Relaxed structures from a DFT study of Ge on As's site at the Ga core of the 90° Shockley partial in GaAs (F-43m)

They can include metastable forms and reference structures, such as a clean host or a free molecule. Learned potentials proposed many of the starting structures, and made any amorphous part.

The defect in the dipole's cell (As287Ga288Ge, charge +1), relaxed in r2SCAN:
576
Lattice="19.6274 -19.6999 0.0151 21.968 19.6999 -0.0305 0 0 16.0337" pbc="T T T"
As 20.424 -16.829 0.016
Ga 22.712 -15.998 0.019
As 15.68 -13.537 0.013
As 22.617 -13.54 0.012
Ga 18.001 -12.716 0.012
Ga 24.895 -12.675 0.008
As 10.979 -10.257 0.024
As 17.968 -10.255 0.004
As 24.872 -10.231 0.002
Ga 20.287 -9.437 0.003
As 27.196 -6.976 -0.002
Ga 29.502 -6.197 0.014
Ga 8.58 -6.119 0.023
As 8.515 -3.673 0.028
As 29.561 -3.74 0.007
Ga 3.81 -2.866 0.021
Ga 1.109 0.412 0.028
As 35.445 2.824 0.005
As 7.614 2.866 -0.002
Ga 37.758 3.706 -0.009
Ga 16.637 3.766 -0.011
As 30.599 6.104 0.03
As 16.714 6.197 -0.001
As 23.578 6.163 -0.008
Ga 19.006 7.001 -0.008
Ga 25.908 6.975 -0.001
Ga 32.937 6.955 0.001
As 12.128 9.421 -0.016
As 19.024 9.444 -0.002
As 25.941 9.433 -0.003
Ga 14.426 10.212 0.022
Ga 21.322 10.27 -0.009
Ga 28.266 10.254 0.011
As 21.281 12.723 -0.011
As 28.238 12.713 -0.003
Ga 16.688 13.467 -0.012
Ga 23.584 13.545 -0.011
As 23.474 15.999 -0.019
Ga 18.853 16.799 -0.019
As 3.449 -0.415 0.087
Ga 7.929 0.374 0.09
Ga 30.585 3.62 0.083
As 14.403 12.649 0.065
Ga 31.872 -3.014 0.212
Ga 13.846 0.632 0.276
As 32.431 -0.626 0.723
Ga 11.596 0.617 1.324
As 34.724 -0.616 1.742
As 12.244 -3.587 1.853
As 28.786 -0.472 1.941
Ga 24.336 0.432 1.916
As 10.977 2.954 1.915
Ga 13.207 3.846 1.95
Ga 8.688 7.026 1.942
As 16.982 -16.82 2.016
Ga 19.285 -15.988 2.022
As 19.168 -13.536 2.015
As 26.037 -13.503 1.995
Ga 14.471 -12.752 2.018
Ga 21.472 -12.715 2.013
As 14.466 -10.271 2.012
As 21.436 -10.259 2.006
As 28.298 -10.245 1.987
Ga 30.607 -9.499 1.997
Ga 9.816 -9.392 2.031
Ga 16.801 -9.445 2.01
Ga 23.735 -9.428 2.006
As 30.603 -7.074 2.004
As 16.843 -6.977 2.005
As 23.764 -6.975 2
As 9.83 -6.902 2.015
Ga 19.177 -6.16 2.002
Ga 26.067 -6.164 1.998
Ga 12.181 -6.061 1.953
As 5.024 -3.673 2.032
As 19.309 -3.698 1.997
As 26.161 -3.709 1.991
Ga 35.106 -3.035 2.007
Ga 21.645 -2.858 1.989
Ga 28.467 -2.929 2.007
Ga 14.672 -2.828 1.965
As 15.232 -0.418 2.004
As 21.987 -0.41 1.956
Ga 17.51 0.413 1.999
Ga 39.282 0.429 1.979
As 4.229 2.87 2.007
As 17.72 2.87 1.986
As 24.635 2.878 1.979
Ga 34.155 3.571 2.009
Ga 20.022 3.704 1.991
Ga 27.009 3.674 1.992
Ga 6.48 3.755 1.959
As 27.086 6.142 1.997
As 34.099 6.071 1.996
As 20.128 6.158 1.995
As 13.274 6.259 1.994
Ga 29.435 6.945 2.04
Ga 15.576 7.001 2
Ga 22.436 6.992 1.997
As 15.583 9.432 2.02
As 22.471 9.448 1.998
As 29.462 9.43 2.014
Ga 17.873 10.25 2.003
Ga 24.786 10.273 2
As 17.834 12.694 2.004
As 24.759 12.732 1.997
Ga 20.12 13.528 1.996
Ga 27.077 13.568 2.002
As 20.009 15.98 1.986
Ga 22.29 16.818 1.985
As 21.972 19.275 2
Ga 32.888 -6.299 2.111
Ga 7.344 -2.795 2.059
Ga 4.632 0.421 2.088
As 31.706 2.772 2.136
As 32.854 -3.869 2.237
As 6.997 -0.346 2.223
Ga 31.031 0.399 2.449
As 11.789 -0.354 3.649
Ga 11.201 -2.752 3.906
As 38.077 -0.431 3.918
Ga 27.644 0.409 3.898
Ga 35.694 0.414 3.88
As 14.297 2.882 3.928
Ga 9.838 3.838 3.906
As 9.833 6.261 3.941
As 20.439 -16.826 4.026
Ga 22.729 -15.995 4.026
As 15.675 -13.548 4.018
As 22.615 -13.544 4.019
Ga 17.998 -12.723 4.016
Ga 24.901 -12.716 4.009
As 10.98 -10.267 4.028
As 17.97 -10.264 4.011
As 24.859 -10.27 4.008
Ga 27.152 -9.468 3.995
Ga 13.305 -9.402 4.009
Ga 20.287 -9.443 4.01
As 20.325 -6.984 4.004
As 27.153 -7.036 4.001
As 13.327 -6.915 3.987
Ga 29.463 -6.33 4.008
Ga 22.637 -6.151 4.002
Ga 15.685 -6.137 4.008
Ga 8.679 -6.004 4.024
As 29.457 -3.916 3.996
As 36.237 -3.767 4.031
As 15.794 -3.671 3.999
As 22.758 -3.695 3.994
As 8.71 -3.494 4.026
Ga 3.793 -2.877 4.025
Ga 18.173 -2.867 4.001
Ga 25.072 -2.868 3.992
As 18.583 -0.425 4.011
As 25.343 -0.416 3.965
Ga 1.138 0.42 4.019
Ga 14.077 0.421 3.956
Ga 20.915 0.426 3.996
As 28.146 2.831 4.02
As 21.157 2.878 3.992
As 35.415 2.855 3.997
As 7.57 2.998 3.991
Ga 16.59 3.698 3.978
Ga 23.49 3.712 3.989
Ga 37.754 3.695 3.982
As 16.684 6.148 4
As 23.596 6.171 3.996
Ga 32.94 6.941 4.01
Ga 12.126 7.032 3.988
Ga 18.984 6.97 3.996
Ga 25.928 6.993 3.999
As 19.012 9.419 4.002
As 12.125 9.455 4.005
As 25.971 9.462 4
Ga 14.436 10.202 4.031
Ga 21.311 10.256 4.002
Ga 28.303 10.304 4.009
As 21.274 12.71 4
As 28.31 12.788 3.999
Ga 16.688 13.484 4.016
Ga 23.576 13.535 3.998
As 23.462 15.989 3.992
Ga 18.853 16.818 3.982
As 3.461 -0.421 4.057
Ga 30.569 3.612 4.131
As 30.594 6.097 4.073
As 14.421 12.628 4.075
Ga 31.667 -3.042 4.24
Ga 8.049 0.604 4.285
As 31.151 -0.638 4.767
Ga 10.323 0.669 5.272
As 28.848 -0.62 5.757
As 34.776 -0.482 5.927
Ga 39.249 0.417 5.934
As 10.917 2.971 5.9
Ga 13.197 3.742 5.895
As 16.96 -16.828 6.02
Ga 19.273 -15.999 6.026
As 19.159 -13.544 6.024
As 26.038 -13.497 6.028
Ga 14.509 -12.711 6.022
Ga 21.465 -12.724 6.023
As 21.428 -10.268 6.017
As 14.485 -10.244 6.009
As 28.301 -10.244 6.002
Ga 30.605 -9.479 6.027
Ga 9.819 -9.398 6.031
Ga 16.816 -9.435 6.015
Ga 23.727 -9.44 6.009
As 30.601 -7.05 6.036
As 16.855 -6.974 6.005
As 23.752 -6.991 6.008
As 9.831 -6.904 6.028
Ga 19.187 -6.16 6.009
Ga 26.055 -6.196 6.006
Ga 12.177 -6.069 6.008
As 26.124 -3.751 6.004
As 5.016 -3.694 6.021
As 19.32 -3.702 6
As 12.229 -3.574 6.007
Ga 28.423 -3.024 5.981
Ga 14.65 -2.877 6.032
Ga 21.656 -2.862 6.002
Ga 35.078 -2.945 6.017
Ga 7.331 -2.823 6.015
As 15.089 -0.426 6.002
As 21.99 -0.415 6.01
Ga 17.462 0.424 6.003
Ga 24.309 0.444 5.993
As 4.237 2.879 6.022
As 17.699 2.874 5.992
As 24.619 2.888 6.002
Ga 20.023 3.701 5.995
Ga 26.977 3.703 5.998
Ga 34.234 3.687 6.039
Ga 6.493 3.764 6.015
As 34.153 6.149 6.012
As 13.252 6.18 5.979
As 20.123 6.155 6.001
As 27.077 6.163 6.011
Ga 8.694 7.023 5.96
Ga 15.552 6.969 5.999
Ga 22.438 6.985 6
Ga 29.421 6.974 6.049
As 15.572 9.406 6.032
As 22.471 9.44 6.004
As 29.457 9.451 6.023
Ga 17.868 10.224 6.006
Ga 24.788 10.263 6.004
As 17.839 12.668 6.008
As 24.758 12.722 6
Ga 20.118 13.53 6.001
Ga 27.076 13.551 5.999
As 20.008 15.986 5.991
Ga 22.291 16.824 5.994
As 21.973 19.283 5.977
Ga 32.896 -6.289 6.089
As 6.821 -0.403 6.143
Ga 4.512 0.422 6.089
As 32.865 -3.856 6.17
As 31.906 2.823 6.151
Ga 32.549 0.442 6.458
As 10.441 -0.332 7.69
As 25.507 -0.418 7.933
Ga 27.901 0.421 7.893
Ga 35.928 0.389 7.883
Ga 9.834 3.814 7.909
As 20.435 -16.826 8.032
Ga 22.725 -15.994 8.036
As 15.68 -13.538 8.029
As 22.62 -13.538 8.027
Ga 18.001 -12.715 8.03
Ga 24.898 -12.674 8.019
As 10.979 -10.258 8.04
As 17.969 -10.255 8.025
As 24.873 -10.231 8.015
Ga 13.314 -9.43 8.016
Ga 20.288 -9.438 8.022
Ga 27.173 -9.425 8.004
As 13.352 -6.955 7.993
As 20.325 -6.978 8.018
As 27.196 -6.98 8.012
Ga 15.703 -6.166 8.015
Ga 22.64 -6.152 8.015
Ga 29.502 -6.197 8.031
Ga 8.613 -6.108 8.036
As 36.227 -3.796 8.003
As 15.836 -3.703 8.009
As 22.764 -3.691 8.01
As 29.56 -3.74 8.024
As 8.534 -3.641 8.04
Ga 3.82 -2.865 8.037
Ga 18.198 -2.881 8.008
Ga 25.084 -2.859 8.004
Ga 10.859 -2.783 7.95
As 18.54 -0.432 8.008
As 38.222 -0.44 7.969
Ga 1.112 0.416 8.043
Ga 20.866 0.427 7.998
Ga 14.43 0.656 8.02
As 35.444 2.824 8.021
As 7.617 2.893 8.011
As 21.141 2.875 8.004
As 28.184 2.859 7.979
As 14.282 3.031 7.98
Ga 16.634 3.747 7.998
Ga 23.476 3.716 8.004
Ga 37.757 3.706 8.007
As 30.6 6.105 8.047
As 9.828 6.236 7.966
As 16.689 6.181 8.01
As 23.582 6.169 8.01
Ga 12.13 6.985 7.986
Ga 18.997 6.985 8.007
Ga 25.915 6.984 8.016
Ga 32.938 6.954 8.017
As 12.131 9.413 8.002
As 19.016 9.432 8.014
As 25.951 9.445 8.014
Ga 14.426 10.207 8.038
Ga 21.317 10.263 8.008
Ga 28.279 10.269 8.028
As 21.281 12.718 8.006
As 28.259 12.737 8.014
Ga 16.686 13.463 8.005
Ga 23.586 13.544 8.005
As 23.481 15.999 7.997
Ga 18.849 16.797 7.997
As 3.461 -0.415 8.107
Ga 7.997 0.432 8.104
Ga 30.586 3.62 8.1
As 14.402 12.644 8.082
Ga 31.871 -3.015 8.229
As 32.429 -0.627 8.74
As 34.721 -0.618 9.759
Ga 11.073 0.661 9.78
As 12.223 -3.609 9.901
Ga 24.33 0.431 9.943
As 16.983 -16.82 10.03
Ga 19.287 -15.988 10.036
As 19.169 -13.536 10.031
As 26.036 -13.496 10.011
Ga 14.472 -12.754 10.034
Ga 21.473 -12.716 10.03
As 14.467 -10.273 10.026
As 21.437 -10.261 10.023
As 28.298 -10.24 10.004
Ga 30.61 -9.503 10.015
Ga 9.814 -9.401 10.049
Ga 16.801 -9.445 10.031
Ga 23.737 -9.431 10.023
As 30.603 -7.077 10.02
As 16.842 -6.975 10.033
As 23.767 -6.979 10.018
As 9.821 -6.91 10.04
Ga 19.178 -6.161 10.022
Ga 26.07 -6.169 10.014
Ga 12.172 -6.094 9.972
As 5.037 -3.663 10.049
As 19.308 -3.698 10.025
As 26.165 -3.713 10.009
Ga 35.105 -3.036 10.023
Ga 14.642 -2.879 9.98
Ga 21.645 -2.86 10.01
Ga 28.469 -2.93 10.025
As 28.79 -0.473 9.961
As 21.974 -0.412 9.994
Ga 17.453 0.422 10.007
Ga 39.273 0.428 9.988
As 4.239 2.874 10.025
As 17.692 2.872 10.008
As 24.634 2.876 9.997
As 10.888 3.047 9.97
Ga 34.155 3.571 10.025
Ga 20.014 3.703 10.005
Ga 27.009 3.673 10.01
Ga 6.486 3.767 10.004
Ga 13.197 3.786 10.04
As 27.086 6.141 10.015
As 34.1 6.07 10.013
As 13.249 6.212 10.011
As 20.119 6.155 10.012
Ga 8.684 7.034 9.969
Ga 15.558 6.974 10.024
Ga 22.433 6.991 10.013
As 15.571 9.411 10.037
As 22.47 9.448 10.014
As 29.46 9.429 10.033
Ga 17.864 10.235 10.02
Ga 24.788 10.275 10.016
As 17.828 12.683 10.02
As 24.766 12.736 10.013
Ga 20.115 13.521 10.011
Ga 27.087 13.574 10.021
As 20.006 15.974 10
Ga 22.287 16.814 9.999
As 21.959 19.27 10.002
Ga 32.888 -6.301 10.128
Ga 7.359 -2.784 10.085
As 15.086 -0.425 10.052
Ga 4.668 0.428 10.088
Ga 29.435 6.943 10.057
As 7.073 -0.324 10.231
As 31.707 2.772 10.153
As 32.853 -3.871 10.253
Ga 31.034 0.398 10.468
As 11.747 -0.419 11.821
As 38.078 -0.432 11.933
Ga 27.646 0.408 11.914
Ga 35.695 0.413 11.897
As 20.439 -16.826 12.038
Ga 22.729 -15.995 12.049
As 15.676 -13.548 12.034
As 22.615 -13.545 12.035
Ga 17.998 -12.724 12.033
Ga 24.901 -12.716 12.034
As 10.979 -10.269 12.046
As 17.971 -10.265 12.03
As 24.86 -10.271 12.025
Ga 27.152 -9.469 12.016
Ga 13.306 -9.408 12.023
Ga 20.288 -9.445 12.027
As 20.327 -6.986 12.022
As 27.154 -7.037 12.019
As 13.325 -6.923 12.006
Ga 29.464 -6.331 12.024
Ga 22.639 -6.155 12.019
Ga 15.675 -6.122 12.028
As 29.459 -3.916 12.013
As 36.237 -3.768 12.046
As 22.759 -3.699 12.012
As 15.769 -3.645 12.035
Ga 3.791 -2.875 12.043
Ga 18.151 -2.859 12.017
Ga 25.073 -2.872 12.008
Ga 11.154 -2.837 11.973
As 3.449 -0.421 12.032
As 25.346 -0.42 11.981
Ga 1.13 0.419 12.009
Ga 20.843 0.425 12.009
As 28.147 2.83 12.037
As 14.284 2.892 12.01
As 21.14 2.873 12.006
As 35.416 2.855 12.013
As 7.549 3 12.036
Ga 16.589 3.699 12.022
Ga 23.479 3.706 12.002
Ga 37.755 3.694 11.997
Ga 9.794 3.875 12.038
As 16.675 6.147 12.026
As 23.589 6.166 12.011
As 9.822 6.287 11.978
Ga 32.939 6.939 12.026
Ga 12.126 7.022 12.021
Ga 18.979 6.967 12.018
Ga 25.923 6.988 12.015
As 12.127 9.447 12.02
As 19.008 9.416 12.02
As 25.966 9.457 12.017
Ga 21.308 10.254 12.019
Ga 28.298 10.297 12.029
As 21.272 12.707 12.015
As 28.302 12.781 12.022
Ga 16.688 13.482 12.032
Ga 23.574 13.534 12.013
As 23.461 15.987 12.005
Ga 18.853 16.817 11.996
Ga 8.668 -6.019 12.056
As 8.678 -3.51 12.067
As 18.472 -0.409 12.055
Ga 14.028 0.45 12.084
Ga 30.569 3.611 12.148
As 30.594 6.096 12.089
Ga 14.435 10.198 12.051
As 14.421 12.625 12.091
Ga 31.669 -3.042 12.257
Ga 8.104 0.616 12.342
As 31.154 -0.638 12.785
Ga 10.299 0.572 13.501
As 28.851 -0.621 13.773
As 34.78 -0.481 13.945
Ga 39.255 0.417 13.947
As 10.925 2.934 13.943
As 16.959 -16.829 14.035
Ga 19.271 -16.001 14.04
As 19.159 -13.546 14.04
Ga 14.509 -12.71 14.039
Ga 21.465 -12.725 14.04
As 21.429 -10.269 14.034
As 14.485 -10.244 14.027
As 28.298 -10.238 14.025
Ga 30.605 -9.479 14.043
Ga 9.814 -9.4 14.05
Ga 16.814 -9.43 14.029
Ga 23.728 -9.442 14.028
As 16.851 -6.967 14.019
As 23.753 -6.992 14.025
Ga 19.184 -6.155 14.021
Ga 26.055 -6.197 14.024
Ga 12.175 -6.078 14.029
As 26.125 -3.752 14.021
As 5.001 -3.699 14.039
As 19.31 -3.697 14.01
Ga 28.425 -3.025 13.998
Ga 21.646 -2.863 14.013
Ga 35.08 -2.944 14.033
As 21.967 -0.414 14.006
Ga 24.293 0.442 13.997
As 4.221 2.874 14.042
As 17.692 2.863 14.023
As 24.612 2.885 14.015
Ga 13.199 3.744 14.018
Ga 20.01 3.692 14.012
Ga 26.972 3.7 14.012
As 20.119 6.149 14.019
As 34.154 6.149 14.029
As 13.252 6.183 14.009
As 27.072 6.159 14.027
Ga 8.687 7.03 14.007
Ga 15.551 6.97 14.035
Ga 22.432 6.979 14.016
As 22.466 9.436 14.02
As 29.453 9.445 14.041
Ga 17.868 10.226 14.025
Ga 24.782 10.258 14.021
As 17.84 12.67 14.024
As 24.749 12.716 14.016
Ga 20.118 13.531 14.017
Ga 27.064 13.547 14.021
As 20.008 15.988 14.006
Ga 22.292 16.826 14.008
As 21.982 19.285 13.984
As 26.033 -13.498 14.052
As 30.602 -7.05 14.05
As 9.824 -6.912 14.055
Ga 32.897 -6.288 14.105
As 12.225 -3.602 14.051
Ga 7.303 -2.799 14.066
Ga 14.618 -2.797 14.062
As 6.744 -0.391 14.127
Ga 4.469 0.409 14.073
Ga 17.303 0.419 14.073
Ga 34.235 3.687 14.055
Ga 6.479 3.761 14.068
Ga 29.418 6.97 14.065
As 15.573 9.409 14.051
As 32.867 -3.855 14.186
As 14.911 -0.338 14.207
As 31.907 2.823 14.168
Ga 32.553 0.442 14.475
Ge 10.182 -0.398 15.731
Ga 10.819 -2.729 15.947
As 25.501 -0.417 15.937
Ga 27.897 0.421 15.905
Ga 35.936 0.389 15.901
Ga 13.313 -9.426 16.035
Ga 27.171 -9.42 16.026
As 13.354 -6.955 16.014
As 20.323 -6.977 16.03
Ga 22.638 -6.151 16.029
Ga 15.699 -6.148 16.026
As 36.23 -3.792 16.021
As 15.827 -3.69 16.014
As 22.761 -3.689 16.02
Ga 18.184 -2.872 16.02
Ga 25.08 -2.858 16.018
As 18.535 -0.428 16.003
As 38.234 -0.436 15.988
Ga 20.853 0.425 15.997
As 21.14 2.872 16.018
As 28.181 2.859 15.994
As 14.362 3.007 16.019
Ga 23.471 3.711 16.018
Ga 9.85 3.771 15.967
As 9.831 6.209 15.987
Ga 12.123 6.994 16.01
